Simulation summary

At the PBEsol level, the band of the Ru-C stretch of CH bonded to two C and Ru (the higher in wavenumber of 2 such; 2 modes per cell) at the reacting site before the step O-H* + O-Ru(EtCp)* → (O)2Ru* + EtCpH (earlier: Ru(EtCp)(dmpd) binds at O-H and loses dmpd as Hdmpd; dmpd = 2,4-dimethylpentadienyl) on a-SiO2 (4.1 OH/nm²) (cell area 1.5 nm²) (remark: not checked against measurements; one small patch, and a learned potential made the glass; less sure, as it couples to atoms that were held; rough, from few k-points) shows an IR band intensity per simulation cell (sum over both field directions parallel to the surface) of 24 km/mol. At the r2SCAN+rVV10 level, the band of the rock of SiH3 bonded to Si (mixed with the rock of SiH2 bonded to two Si; 2 modes per cell) at the reacting site before the step Si2H5* → SiH* + SiH4(g) (at two bonded surface atoms (Si-Si2H5 and Si-H)) on otherwise H-covered Si(110) (1.3 nm² cell) (remark: not checked against measurements) shows an IR intensity per cell with the field normal to the surface of 15 km/mol. According to PBEsol, the band of the skeletal bend at SiH2 bonded to N and O (mixed with the skeletal bend at C bonded to three C and N; rock of CH3 bonded to C; one mode per cell) at the reacting site before the step O-H* + O-SiH2(NHtBu)* → (O)2SiH2* + tBuNH2 (earlier: SiH2(NHtBu)2 binds at O-H and loses NHtBu as tBuNH2) on amorphous InGaZnO4 with 6.9 OH per nm² (1.2 nm² cell) (remark: not checked against measurements; one small patch, and a learned potential made the glass) has an IR intensity per cell with the field normal to the surface of 0.8 km/mol. According to r2SCAN+rVV10, the band of the symmetric N-H stretch of NH2 bonded to Si (one mode per cell) at the reacting site after the step N-H* + Hf(NEtMe)4 → N-Hf(NEtMe)3* + HNEtMe on β-Si3N4(0001) with NH2 and NH coverages of 6.0 and 6.0 nm⁻² (cell area 1.5 nm²) (remark: not checked against measurements; the product may have lower forms) has an IR intensity per cell with the field normal to the surface of 0.8 km/mol.